Calculated properties

According to PBE+D3, LiInNF (space group R3m) (remark: doubtful) has a hole eff. mass (directional harmonic avg.) of 0.389 m0.

At the DFT (LDA) level, MgZn4S5 (space group R3m) shows a hole eff. mass (directional harmonic avg.) of 0.432 m0.

At the GFN1-xTB (tight binding) level, SnSi5C6 (space group P3m1) (+0.75% biaxial strain in the (0001) plane) shows a hole eff. mass (directional harmonic avg.) of 1.225 m0, a strain energy per atom of 1.966 meV per atom and a mean biaxial stress (tension positive) of 3.590 GPa.

According to DFT-PBE, ordered Cd0.5Zn0.5Te (space group P3m1, No. 156) ((0001) in-plane biaxial strain of -0.75%) has a hole eff. mass (directional harmonic avg.) of 0.176 m0, a strain energy per atom of 1.027 meV per atom and a mean biaxial stress (tension positive) of -0.574 GPa.

At the DFT-PBEsol level, MgZn2In2O6 (magnesium zinc indium oxide) (space group R3m, No. 160) ((0001) in-plane biaxial strain of +1.6%) (remark: doubtful) shows a hole eff. mass (directional harmonic avg.) of 1.436 m0.

At the DFT-PBEsol level, rutile SnO2 (space group P42/mnm, No. 136) shows a hole eff. mass (directional harmonic avg.) of 1.388 m0.

At the DFT-PBEsol level, Ga7BP8 (space group Pm, No. 6) shows a hole eff. mass (directional harmonic avg.) of 0.276 m0, a GH of 58.26 GPa, an E_VRH of 144.2 GPa, a Poisson's ratio νH in the Hill approximation of 0.237 and an empirical-model Hv of 8.797 GPa.

At the DFT-PBEsol level, GaAlB2N4 (space group Cm, No. 8) ((100) in-plane biaxial strain of -3%) shows a hole eff. mass (directional harmonic avg.) of 0.752 m0, a strain energy per atom of 29.64 meV per atom and a mean biaxial stress (tension positive) of -19.77 GPa.

According to DFT-r2SCAN, SnCSi2O8 (space group Imm2, No. 44) (P = 5 GPa) has a hole eff. mass (directional harmonic avg.) of 2.158 m0.

At the rev-vdW-DF2 level, h-BN (space group P63/mmc, No. 194) (-1% [11-20] uniaxial strain) (remark: doubtful) shows a hole eff. mass (directional harmonic avg.) of 0.935 m0.

According to DFT-PBEsol, Mn2ZrTiO6 (space group R3) (+0.5% uniaxial strain along [1-100]) (remark: doubtful) has a hole eff. mass (directional harmonic avg.) of 3.614 m0.

According to DFT-PBEsol, Ba3Sc2O6 (barium scandium oxide) (space group I4/mmm, No. 139) (in the Ba3In2O6 lattice) has a hole eff. mass (directional harmonic avg.) of 1.367 m0.

At the DFT-PBEsol level, Ba2HfPbO6 (space group P4/mmm) (-0.75% biaxial strain in the (001) plane) (remark: doubtful) shows a hole eff. mass (directional harmonic avg.) of 0.561 m0.

At the DFT-r2SCAN level, Na6SiWO8 (space group P2, No. 3) ((100) in-plane biaxial strain of +0.5%) (remark: doubtful) shows a hole eff. mass (directional harmonic avg.) of 3.207 m0.

At the DFT-PBEsol level, Sc2GaAlO6 (scandium gallium aluminum oxide) (space group R3, No. 146) (remark: doubtful) shows a hole eff. mass (directional harmonic avg.) of 1.062 m0.

According to DFT-PBE, ordered Sn0.2Si0.8C (space group P3m1, No. 156) has a hole eff. mass (directional harmonic avg.) of 0.601 m0.

According to MS2, Cu2InAlO4 (copper indium aluminum oxide) (space group C2/m, No. 12) (remark: doubtful) has a hole eff. mass (directional harmonic avg.) of 2.891 m0.

According to PBEsol+D3, ordered In0.25Ga0.75Se (space group P3m1, No. 156) ((0001) in-plane biaxial strain of -1.5%) has a hole eff. mass (directional harmonic avg.) of 0.213 m0, a strain energy per atom of 4.017 meV per atom and a mean biaxial stress (tension positive) of -1.710 GPa.

According to DFT-r2SCAN, AlNbO4 (aluminum niobium oxide) (space group Pbcn, No. 60) ((001) in-plane biaxial strain of +1.2%) has a hole eff. mass (directional harmonic avg.) of 1.490 m0, a strain energy per atom of 3.779 meV per atom and a mean biaxial stress (tension positive) of 4.951 GPa.

According to rSCAN, Sb2WO6 (space group Aea2, No. 41) ((010) in-plane biaxial strain of +4.5%) (remark: doubtful) has a hole eff. mass (directional harmonic avg.) of 2.757 m0, a strain energy per atom of 2.289 meV per atom and a mean biaxial stress (tension positive) of -2.091 GPa.

At the DFT-r2SCAN level, Ba2LaTaO6 (barium lanthanum tantalum oxide) (space group R-3, No. 148) ((0001) in-plane biaxial strain of +4.5%) (remark: doubtful) shows a hole eff. mass (directional harmonic avg.) of 2.672 m0.

According to DFT-PBEsol, CaAl2ZrO6 (calcium aluminum zirconium oxide) (space group R32, No. 155) has a hole eff. mass (directional harmonic avg.) of 0.974 m0.

At the DFT-PBEsol level, Ga6AlP3As4 (space group R3m) shows a hole eff. mass (directional harmonic avg.) of 0.165 m0.

At the DFT-PBEsol level, CsNaPb2Br6 (space group P4/mmm) shows a hole eff. mass (directional harmonic avg.) of 0.144 m0.

According to PBE+D3(BJ), InGa5Al2Se8 (indium gallium aluminum selenide) (space group P3m1, No. 156) has a hole eff. mass (directional harmonic avg.) of 0.280 m0.

At the DFT-PBEsol level, Ce2ZrO6 (cerium zirconium oxide) (space group P-3m1, No. 164) (remark: doubtful) shows a hole eff. mass (directional harmonic avg.) of 2.171 m0.

According to DFT-PBEsol, YNbO4 (yttrium niobium oxide) (space group P-4m2, No. 115) (P = 15 GPa) has a hole eff. mass (directional harmonic avg.) of 1.280 m0.

At the DFT-PBEsol level, MgVAsO6 (space group Cm, No. 8) (P = 1.5 GPa) (remark: doubtful) shows a hole eff. mass (directional harmonic avg.) of 2.802 m0.

According to r²SCAN+D3(BJ), AsSbCl3I3 (space group P3, No. 143) has a hole eff. mass (directional harmonic avg.) of 1.477 m0.

At the DFT-PBEsol level, InGa2Al3N6 (indium gallium aluminum nitride) (space group Cm, No. 8) (under uniaxial strain of +3% in the [100] direction, other dimensions fixed) shows a hole eff. mass (directional harmonic avg.) of 0.536 m0, a strain energy per atom of 9.932 meV per atom and an applied uniaxial stress (σ > 0 for tension) of 9.602 GPa.

According to r²SCAN+D3(BJ), ordered In0.5Al0.5N (space group P3m1, No. 156) ((0001) in-plane biaxial strain of +1.5%, no out-of-plane cell relaxation) has a hole eff. mass (directional harmonic avg.) of 0.481 m0, a strain energy per atom of 6.851 meV per atom and a mean biaxial stress (tension positive) of 5.544 GPa.

When unstrained Si (phase not stated) is measured, the hole mass is 0.16 m_e (lowest hole mass). According to optB88-vdW, Si (space group C2/m, No. 12) (under uniaxial strain of +3.6% in the [100] direction, other dimensions fixed) has a hole eff. mass (directional harmonic avg.) of 0.256 m0.